DFT results

With AM05, we obtain for ZrCaN2 (#166) (-0.5% biaxial strain parallel to (0001)) a calculated bandgap of 0.35 eV. Calculations on InScAu2Si2 (P-6m2) with DFT-HSE06 yield a calculated bandgap of 0.00 eV. With DFT-PBEsol, we obtain for Ga3In3Sb5P (#8) a calculated bandgap of 0.00 eV. Calculations on Au4Nb (#87) (-0.8% [001] uniaxial strain) with vdW-DF-cx yield a calculated bandgap of 0.00 eV. Calculations on Pb3SnO6 (#146) with DFT-HSE06 yield a calculated bandgap of 2.27 eV. With HISS, we obtain for Ba2GeSe4 (#40) (-0.8% biaxial strain parallel to (001)) a calculated bandgap of 3.08 eV. With DFT-r2SCAN, we obtain for In3SbSe2 (#139) a calculated bandgap of 0.00 eV. With DFT-HSE06, we obtain for AlLiS2 (#194) a calculated bandgap of 2.88 eV. Calculations on Ge3Si2C (#156) with HISS yield a calculated bandgap of 0.00 eV. Calculations on Te2SeSO8 (#8) (+1% biaxial strain parallel to (010)) with DFT-PBEsol yield a calculated bandgap of 2.81 eV. With DFT-HSE06, we obtain for LaO (#217) a calculated bandgap of 0.00 eV. Experiment gives LaO (NaCl type, Fm-3m) a band gap of 0 eV (metallic, no gap). Calculations on CdZnBe2Se4 (#6) with sX-LDA yield a calculated bandgap of 2.52 eV. With CAM-B3LYP, we obtain for SrBaNaO6I (#146) a calculated bandgap of 7.06 eV. With DFT-HSE06, we obtain for ZnLi2Br4 (#82) a calculated bandgap of 5.17 eV. Calculations on PdAu2Zn2 (R-3m) (at 6 GPa) with LAK yield a calculated bandgap of 0.00 eV. With DFT-HSE06, we obtain for Rh2O3(II)-type In2O3 (-1.5% [010] uniaxial strain) a calculated bandgap of 2.52 eV. As measured, unstrained In2O3 (bixbyite, Ia-3) has a band gap of 2.93 eV. With B3LYP, we obtain for Mg2SrP2O8 (#148) (with the lattice vectors of BaMg2P2O8) a calculated bandgap of 7.39 eV. With v2-sregTM, we obtain for InPdPt (#12) (+3.6% shear deformation between [010] and [001]) a calculated bandgap of 0.00 eV. Calculations on NbIrSn (F-43m) (-1.6% biaxial strain in the (001) plane) with DFT-HSE06 yield a calculated bandgap of 1.25 eV. Calculations on Hf4CN2 (#139) with optB86b-vdW yield a calculated bandgap of 0.00 eV. Calculations on Ga2CuLa (#166) with DFT-HSE06 yield a calculated bandgap of 0.00 eV. Calculations on defect chalcopyrite Al2HgSe4 with DFT-PBEsol yield a calculated bandgap of 1.46 eV. With TM, we obtain for Ga3BP3Sb (Amm2) a calculated bandgap of 0.85 eV. With r2SCAN+D3(BJ), we obtain for PtSn2S3Se3 (#156) (-2.4% [0001] uniaxial strain) a calculated bandgap of 0.40 eV.